formula & space group & case & functional & remark & result \\
\hline
hafnium tantalum carbide (HfTa$_2$C$_3$) & No. 164 & (10$\bar{1}$0) surface, film 11.1 angstroms in thickness & DFT (PBE) & - & density of states within about 0.2 eV of the Fermi level 0.298 states/eV per atom \\
ordered Mg$_{0.2}$Cd$_{0.2}$Zn$_{0.6}$Se & No. 44 & neutral selenium vacancy (site 5 of 5), 30 atoms per supercell, pure elements as reference & SevenNet-l3i5 (machine-learned potential) & - & formation energy 3.3 eV \\
ordered Sn$_{0.25}$Ge$_{0.125}$Si$_{0.625}$ & No. 38 & - & DFT (LDA) & - & formation energy 0.1 eV/atom \\
Ba2SrTi3O9 & Pm & neutral Ti vacancy (site 1 of 2), 30-atom cell, from the pure elements & DFT (r2SCAN) & - & formation energy 15.8 eV \\
Ge$_2$SiN$_4$ & No. 160 & aluminum at the silicon position (6-fold site), 1-in-4 replacement & DFT (LDA) & doubtful: it includes the strain energy of another functional's geometry & substitution energy 1.1 eV \\
CdGa$_4$As$_4$S (11$\bar{2}$0) surface & No. 160 & film 8.0 angstroms in thickness & DFT (PBEsol) & - & surface energy 0.6 J/m2 \\
SnGeSeTe & Pm & neutral Te-on-Sn antisite (next to 2 Se and 1 Te), 32-atom cell & r²SCAN+rVV10 & - & mean outward shift of the defect site's first shell of neighbours 0.144 Å; largest shift of a host atom 0.431 Å \\
intermetallic Fe$_2$Ni (1 1 0) surface & No. 139 & film 6.9 angstroms in thickness & DFT (PBEsol) & - & net magnetic moment 2.0 μB/atom \\